First-principles data

[HSE06] ScNiC2, (100)-oriented film, roughly 8 Å in thickness, outermost Ni sites occupied by Fe (remark: doubtful): work function = 3.7 eV
[LDA] Ti3InN (R-3m, #166), substitutional Cd impurity at the Ti site (Cd_Ti), substituted fraction x = 1/21 (remark: doubtful: it includes the strain energy of another functional's geometry): substitution energy = 2.9 eV
[r²SCAN] Pt2Sn3 (P6_3/mmc, #194), substitutional Ag impurity at the Pt site (Ag_Pt), with 8.33% silver: lattice constant a = 4.390 Å, lattice constant c = 13.07 Å, mean distance from the doped site to its 8 nearest neighbours = 2.859 Å, change in volume per atom = 1.066 %
[HSE06] Zr3MoW (Cmcm, #63) (remark: doubtful: it includes the strain energy of another functional's geometry): energy of mixing from Zr3W2 and Zr3Mo2 in the I4/mmm structure = 1.259 meV/atom
[PBEsol] Nb3In (Pm-3n, #223), substitutional vanadium impurity at the In site, substituted fraction x = 1/8: density of states within about 0.4 eV of the Fermi level = 1.184 states/eV per atom
[r2SCAN+SOC] NbVIr6 (P-6m2): density of states within about 0.4 eV of the Fermi level = 0.436 states/eV per atom, energy of mixing from VIr3 and NbIr3 in the P63/mmc structure = 20.66 meV/atom
[PBEsol] W2N3, O substituting for N (3-fold site) in a sheet, 1 in 21: substitution energy = -3.0 eV
[r2SCAN+SOC] Ga2Al2N3P (R3m, #160): density of states within about 0.4 eV of the Fermi level = 0.078 states/eV per atom
[PBEsol] MgLa3Al2 (P-3m1, #164) (remark: without LO-TO splitting): highest zone-center phonon frequency = 226 cm⁻¹
[PBEsol] InB4P5 (Cm, #8), neutral antisite In on the P sublattice (In_P) (next to 3 B), calculated in a cell of 30 atoms: density of states within about 0.4 eV of the Fermi level = 0.116 states/eV per atom
[HISS+SOC] Sb2OSSe (C2/m, #12), atomically thin sheet, 1-layer: electron affinity = 3.2 eV
[PBEsol] SrLaSi3 (Cmcm, #63), neutral Si vacancy (V_Si) (site 2 of 3), calculated in a cell of 30 atoms: density of states within about 0.4 eV of the Fermi level = 0.475 states/eV per atom
[SCAN+rVV10] Sr8AuAs5 (I-4, #82), neutral C interstitial (C_i), 28-atom supercell, elemental reference states (remark: doubtful: it includes the strain energy of another functional's geometry): formation energy = 3.2 eV
[rVV10] TiSnPtS6 (R3, #146), atomically thin sheet, 1-layer (remark: doubtful): electron affinity = 5.7 eV
[LDA] Mn2Co3Al (Cmmm) (remark: doubtful: it includes the strain energy of another functional's geometry): formation energy = -0.2 eV per atom
[PBEsol] Hf2TaW3Sn2 (Cm, #8): volume = 19 Å³ per atom
[optPBE-vdW] (110)-oriented La3IrPt surface (C2/m, #12), d_slab = 8.2 Å (remark: doubtful: it includes the strain energy of another functional's geometry): surface energy = 1.0 J/m²
[MACE-MPA-0 (machine-learned potential)] Co3Sn7 (Im-3m, #229), neutral Co vacancy (V_Co), Co-rich case, periodic cell with 40 atoms: formation energy = 1.0 eV
[LDA] Ca2AgZn3Sn4 (C222, #21): density of states within about 0.4 eV of the Fermi level = 0.237 states/eV per atom
[r²SCAN] Cd2OTe (I-42d, #122), neutral Cd vacancy (V_Cd), calculated in a cell of 32 atoms: density of states within about 0.4 eV of the Fermi level = 0.106 states/eV per atom
[LDA] Hf2Te3SCl4 (Cm): mean electron effective mass = 0.39 electron masses
[r²SCAN] Y2RuCo, (110) film, about 7 Å thick (remark: doubtful): work function = 3.7 eV
[r²SCAN] V2Pd9Bi (P4/mmm, #123), neutral Pd vacancy (Vac_Pd) (site 1 of 4), 24-atom supercell, elemental reference states: formation energy = 0.7 eV
[LDA] CaCdC4N4S4 (C2) (remark: doubtful: it includes the strain energy of another functional's geometry): formation energy = -0.2 eV per atom
[LDA] IrRhCoAl3 (P4mm): calculated band gap = 0.0 eV
[WC] Al4SnSiSe2 (I-4, #82): volume = 25 Å³ per atom
[r²SCAN] (110)-oriented Ca2Hf3O8 surface (C2/m, #12), d_slab = 16.4 Å (remark: doubtful: two programs disagree under PBEsol): calculated band gap = 4.4 eV
[HSE06] Rb2PdH6 (Fm-3m, #225), neutral native Rb interstitial (Rb_i), 36-atom supercell, elemental reference states (remark: doubtful: it includes the strain energy of another functional's geometry): formation energy = 1.0 eV
[r²SCAN] Sr3FeCu2O9 (P-3): lattice constant a = 5.409 Å, lattice constant c = 6.632 Å
[r2SCANh] Hg2Zn4S5Se (P3m1, #156), neutral antisite S on the Hg sublattice (S_Hg) (site 1 of 2), calculated in a cell of 36 atoms: calculated widest gap near the Fermi level = 1.700 eV, calculated gap between filled and empty levels = 1.700 eV
[r²SCAN] TaIr (Pmma, #51), substitutional As impurity at the Ir site (As_Ir) (site 1 of 2), substituted fraction x = 1/12: substitution energy = 1.6 eV
[r²SCAN] (11-20)-oriented NaLiBe2P2 surface (P-3m1, #164), d_slab = 9.1 Å: surface energy = 0.8 J/m²